Computed values

- monoclinic HfO₂(001) sandwiched between TiN(111) electrodes, Ti atom (bonded to 3 N at 2.02 to 2.08 Å, 1 O at 2.18 Å and 1 Hf at 2.87 Å; in the electrode's outer plane) in a stack: PBEsol ΔSCF on r²SCAN geometries (remark: atoms' shifts narrowly missed their lab check; one small model of the interface) Ti 2p3/2 BE (vs. EF, calibrated to one measured line) 454.83 eV, EB(Ti 2p) − mean EB(Ti 2p, electrode interior) -0.81 eV, initial-state ΔBE(Ti 2p) vs. mean line in the electrode interior -0.78 eV, final-state relaxation contribution to the Ti 2p binding-energy shift with respect to the average line inside the electrode -0.03 eV
- amorphous InGaZnO₄ with a low mass density of 5.24 g cm⁻³, In atom (bonded to 5 O; 3.49 Å from the defect) at an O vacancy holding two H (charge +2; as one H on metal and a hydroxyl; the missing O was bonded to 2 Ga and 1 Zn; nearest metals Ga at 1.9 Å, Ga at 1.9 Å, Zn at 2.6 Å, In at 3.6 Å and Ga at 3.8 Å): LAK on r²SCAN geometries (remark: such values missed their lab check, which had only other elements; a learned potential made the glass) ¹¹⁵In quadrupole coupling C_Q (eQV_zz/h) -245 MHz
- Σ35 (513)[11-2] symmetric tilt grain boundary in CsCl-type IrAl: PBEsol (remark: not checked against measurements) ideal work of separation 3.37 J m⁻²
- gaseous SiH2(NEt2)2⁺, doublet, cation of: bis(diethylamino)silane (BDEAS): ωB97X-D3(BJ) θ(N–Si–N) 110 °
- polar o-HfO₂ with 6.25% of the cations replaced by Ce, (001) thin film, in-plane biaxial strain -3%, one Hf₃₀Ce₂O₆₄ quasirandom supercell, homogeneous ferroelectric switching along the polar/spacer layer-exchange path: r2SCAN (remark: not checked against measurements) ferroelectric switching energy barrier 75.9 meV per formula unit, energy offset of the reversed-polarization state from the starting state, without dopant migration 0.0 meV per formula unit, ferroelectric polarization Ps along c, half of the total reversal 2P_s 58.9 μC/cm2
- amorphous indium gallium zinc oxide with an atomic ratio of In:Ga:Zn = 4:2:3, Ga atom (bonded to 5 O; 3.76 Å from the defect) at interstitial H (charge -1; as H on metal; nearest metals In at 1.9 Å, In at 1.9 Å, Zn at 3.5 Å, Zn at 3.5 Å and In at 3.6 Å): LAK on r²SCAN geometries (remark: such values missed their lab check; a learned potential made the glass; usually not the lowest form at this charge; includes a lasting rearrangement of the glass) ⁷¹Ga quadrupolar coupling constant C_Q 14.0 MHz
- amorphous Ga-Zn oxide (Ga:Zn = 1:1), Zn atom (neighbours O at 1.88, 1.99, 2.04 and 2.13 Å; nearest metal Zn at 2.75 Å; 5.11 Å from the defect) at an O vacancy (charge +1; the missing O was bonded to 2 Ga and 1 Zn; nearest metals Zn at 1.9 Å, Ga at 2.1 Å, Ga at 2.3 Å, Ga at 3.2 Å and Zn at 3.2 Å): r2SCAN (remark: not checked against measurements; a learned potential made the glass; it may ionize in a larger cell; the isotropic part lacks core polarization; this form is never the stable one in HSE06) isotropic ⁶⁷Zn hyperfine coupling constant 25.3 MHz, smallest-magnitude principal value of the ⁶⁷Zn hyperfine tensor 24.4 MHz, intermediate-magnitude principal component of the zinc-67 hyperfine interaction 25.2 MHz, largest-magnitude principal component of the zinc-67 hyperfine interaction 26.4 MHz
- Al₃Ru₂ in I4/mmm, #139, randomly distributed substitutional Ru on Al sites, c = 3.0/100 per lattice site, or 5% relative to Al sites only: LDA on PBEsol geometries (remark: run without spin, though such a defect may be magnetic) density of states at the Fermi level 0.41 states/(eV atom)
- amorphous indium zinc oxide with an atomic In:Zn ratio of 1:3, Zn atom (bonded to 4 O; to 5 O without the defect; 3.37 Å from the defect) at interstitial H (charge +1; as a hydroxyl; nearest metals Zn at 2.2 Å, Zn at 2.3 Å, In at 2.7 Å, In at 2.8 Å and Zn at 2.9 Å): HSE06 on r²SCAN geometries (remark: such values missed their lab check; a learned potential made the glass) ⁶⁷Zn quadrupolar coupling constant C_Q -29.4 MHz
- SiO₂, knocked-on oxygen atom, alpha-quartz lattice, 180-atom simulation box at 0 K, single 22.6 eV recoil event along [-0.02 0.02 0.01 -1] from a site 2-fold coordinated by Si, 43° off head-on with a bonded neighbor, Si atom 1.2 Å along and 1.1 Å off the launch line: RPBE on r²SCAN geometries (remark: not checked against measurements) trajectory maximum of E_pot − E_pot(perfect crystal) 16.79 eV
- diffusion of the O vacancy along the (-111) twin boundary in monoclinic HfO2, charge +2: DD-PBE0 (remark: not checked against measurements; no finite-size charge correction; the two grains differ in potential) ΔEm ([101]) 0.90 eV, migration energy barrier for the in-plane direction perpendicular to [101] 1.08 eV, lowest-direction migration energy relative to bulk 0.07 eV
- AlAuLu in P6̄2m, #189, r2SCAN-optimized geometry: HSE06 + Boltzmann transport with a constant mean free path (remark: the same calculation in r2SCAN missed its lab check; so anisotropic that a polycrystal's value can lie far from the mean) single-band carrier concentration at 295 K from the absolute value of the mean RH 1.36 ×10²² cm⁻³, Hall mobility at 295 K divided by the mean free path in nm 2.79 cm² V⁻¹ s⁻¹